Simulation summary

[RPBE ΔSCF on r²SCAN+rVV10 geometries] bare (0001)-oriented ruthenium surface, surface Ru atom (bonded to 9 Ru, and to Br of the adsorbate; level with the adsorbate-free surface's top heavy atom) beside intact adsorbed HBr, at a coverage of 0.99/nm² (remark: at best metastable, as a reacted form is lower): binding energy of the Ru 3d5/2 photoemission line (zero at the Fermi level, calibrated using one measured line) = 279.72 eV, ΔBE(Ru 3d5/2) vs. the substrate peak = -0.28 eV